Formula, System, Method, Remark, Result
a-InGaZnO4 at a low density of 5.53 g/cm³, "O atom (bonded to 2 In, 1 Ga and 1 Zn; 3.30 Å from the defect) at an O vacancy (charge +2; the missing O was bonded to 2 In and 1 Ga; nearest metals In at 2.2 Å, Ga at 2.3 Å, In at 2.4 Å, In at 3.3 Å and Ga at 3.6 Å)", r²SCAN, "such values missed their lab check; a learned potential made the glass; the sign means little, as η is near 1", NQCC C_Q for ¹⁷O -2.92 MHz; EFG asymmetry parameter η 0.90
non-crystalline Ga-Zn oxide of metal composition Ga:Zn = 2:1, "O atom (bonded to 2 Ga and 1 Zn; 3.68 Å from the defect) at an O vacancy (charge +2; the missing O was bonded to 3 Ga; nearest metals Ga at 2.2 Å, Ga at 2.2 Å, Ga at 2.8 Å, Ga at 3.3 Å and Zn at 3.4 Å)", r²SCAN, such values missed their lab check; a learned potential made the glass; includes a lasting rearrangement of the glass, NQCC C_Q for ¹⁷O 5.51 MHz; EFG asymmetry parameter η 0.37
amorphous indium gallium zinc oxide with an atomic ratio of In:Ga:Zn = 4:1:1, "O atom (bonded to 3 In at 2.06 to 2.13 Å), defect-free, quenched sample 1", r2SCAN with semicore states, such values missed their lab check; a learned potential made the glass, NQCC C_Q for ¹⁷O 4.06 MHz
amorphous In-Ga-Zn oxide (In:Ga:Zn = 1:3:2), "O atom (bonded to 2 In, 1 Ga and 1 Zn at 1.86 to 2.39 Å), defect-free, quenched sample 2", LAK on r2SCAN geometries, such values missed their lab check; a learned potential made the glass, NQCC C_Q for ¹⁷O -2.28 MHz